Calculated properties

| compound | case | method | remark | result |
|---|---|---|---|---|
| loss of one H atom from adsorbed CHC to the Al/Ru-terminated RuAl(110) surface, leaving C2* and H* | - | optB88-vdW//rev-vdW-DF2 | not checked against measurements | reaction energy (each species adsorbed separately) 0.31 eV |
| first-order saddle point on the gas-phase ligand-exchange pathway from SiH(CH3)3 + SiCl(CH3)3 to SiHCl(CH3)2 + Si(CH3)4 | step 1 of 2 on the singlet surface | ωB97X-D3(BJ) | - | Si-C distance (bond that the reaction forms) 2.30 Å; Si-C Mayer bond order (bond that the reaction forms) 0.48 |
| thermal ALD of TiSi2 on Si-terminated C54-TiSi2(111) from Ti(CH3)2Cp2, then SiCl4, then H2 | doses: 10 Pa for 2 s then 100 Pa for 10 s then 100 Pa for 10 s, with 5 s purges | a mean-field microkinetic model on optB88-vdW//rev-vdW-DF2 (worse than guessing on published processes) | this model missed its lab check; the model has no sink for the precursor's carbon, so any that stays limits growth; saturation is unsure, as dense layers rebuild the surface; no growth of TiSi2, with solid C favoured; that may be false, as this functional puts deposition too far uphill; not yet steady | net Si growth per cycle (100 °C) -0.033 atoms/nm² |
| single Ir adatom at an Ru-substituted A-type step of Ir(111), with every second edge atom replaced by Ru | - | transition-state theory on PBEsol | the same calculation in r2SCAN+rVV10 missed its lab check on barriers; the added element's arrangement is assumed; the prefactor is assumed, and may be tenfold off | rate per path of descending the step by exchange (25 °C) 5.3e+06 s⁻¹; rate per path of descending the step by exchange (100 °C) 7.6e+07 s⁻¹; rate per path of descending the step by exchange (250 °C) 1.6e+09 s⁻¹ |